Computed values

1. TaMnO2F4 (space group P4/mmm), 2 + 2 superlattice: r²SCAN (remark: not the ground state) formation enthalpy -2.75 eV/atom